* rhombohedral GaAlO$_{3}$ (R$\bar{3}$): PBEsol G$_{Hill}$ 117.2 GPa, E$_{Hill}$ 300.7 GPa, single-crystal elastic constant C11 422.4 GPa, single-crystal elastic constant C12 166.4 GPa, single-crystal elastic constant C13 125.4 GPa
* triclinic NaScGeBr$_{3}$Cl$_{3}$ (P1): PET-MAD-S 1.6 (machine-learned potential) G$_{Hill}$ 8.48 GPa, E$_{Hill}$ 22.27 GPa, VRH Poisson's ratio 0.314, polycrystalline P-wave velocity 3.122 km/s, transverse wave speed c$_{T}$ in a polycrystalline solid 1.627 km/s, elastic Debye temperature θ$_{D}$ 178.4 K
* rhombohedral ScSbCr$_{2}$O$_{6}$ (R3): PET-OMat-S (machine-learned potential) (remark: not the ground state) G$_{Hill}$ 72.94 GPa, E$_{Hill}$ 187.4 GPa, single-crystal elastic constant C11 266.9 GPa, single-crystal elastic constant C12 132.4 GPa, single-crystal elastic constant C13 92.29 GPa, single-crystal elastic constant C33 179.7 GPa
* cubic PtNiAl$_{2}$ (Fm$\bar{3}$m): PET-OMAD-S (machine-learned potential) G$_{Hill}$ 39.69 GPa, E$_{Hill}$ 110.6 GPa, single-crystal elastic constant C11 183.7 GPa, single-crystal elastic constant C12 166.5 GPa, single-crystal elastic constant C44 95.05 GPa, VRH Poisson's ratio 0.393
* cubic Ba$_{2}$AlAsO$_{6}$ (Fm$\bar{3}$m): MACE-MPA-0 (machine-learned potential) G$_{Hill}$ 76.29 GPa, E$_{Hill}$ 196.9 GPa, single-crystal elastic constant C11 190.7 GPa, single-crystal elastic constant C12 139.4 GPa, single-crystal elastic constant C44 152.0 GPa, VRH Poisson's ratio 0.290
* hexagonal IrZn$_{2}$Ge (P6$_{3}$/mmc): SevenNet-l3i5 (machine-learned potential) G$_{Hill}$ 21.73 GPa, E$_{Hill}$ 61.43 GPa, single-crystal elastic constant C11 155.4 GPa, single-crystal elastic constant C12 125.0 GPa, single-crystal elastic constant C13 82.10 GPa, single-crystal elastic constant C33 181.0 GPa
* tetragonal HgPdAu$_{6}$ (I4/mmm): PET-MAD-S 1.6 (machine-learned potential) G$_{Hill}$ 19.71 GPa, E$_{Hill}$ 56.00 GPa, single-crystal elastic constant C11 128.7 GPa, single-crystal elastic constant C12 113.7 GPa, single-crystal elastic constant C13 107.6 GPa, single-crystal elastic constant C33 140.8 GPa
* tetragonal BaAuZnGe$_{2}$ (I4mm): MACE-MPA-0 (machine-learned potential) G$_{Hill}$ 24.04 GPa, E$_{Hill}$ 63.26 GPa, single-crystal elastic constant C11 82.17 GPa, single-crystal elastic constant C12 36.11 GPa, single-crystal elastic constant C13 47.32 GPa, single-crystal elastic constant C33 94.22 GPa
* monoclinic ordered Mg$_{0.6}$Zn$_{0.4}$O (C2/m): PET-OMat-S (machine-learned potential) G$_{Hill}$ 90.00 GPa, E$_{Hill}$ 225.5 GPa, VRH Poisson's ratio 0.253, polycrystalline P-wave velocity 7.549 km/s, transverse wave speed c$_{T}$ in a polycrystalline solid 4.343 km/s, elastic Debye temperature θ$_{D}$ 669.4 K
* rhombohedral CaMgSe$_{2}$ (R3m): PET-MAD-S 1.6 (machine-learned potential) G$_{Hill}$ 34.35 GPa, E$_{Hill}$ 85.13 GPa, single-crystal elastic constant C11 102.5 GPa, single-crystal elastic constant C12 34.49 GPa, single-crystal elastic constant C13 20.32 GPa, single-crystal elastic constant C33 135.6 GPa
* monoclinic WNbRuCu (P2/m): MACE-MPA-0 (machine-learned potential) G$_{Hill}$ 61.71 GPa, E$_{Hill}$ 170.6 GPa, VRH Poisson's ratio 0.382, polycrystalline P-wave velocity 5.155 km/s, transverse wave speed c$_{T}$ in a polycrystalline solid 2.251 km/s, elastic Debye temperature θ$_{D}$ 306.6 K
* monoclinic GeSiS$_{2}$Se$_{2}$ (C2): PET-OMat-S (machine-learned potential) G$_{Hill}$ 12.91 GPa, E$_{Hill}$ 31.12 GPa, VRH Poisson's ratio 0.205, polycrystalline P-wave velocity 3.225 km/s, transverse wave speed c$_{T}$ in a polycrystalline solid 1.963 km/s, elastic Debye temperature θ$_{D}$ 216.1 K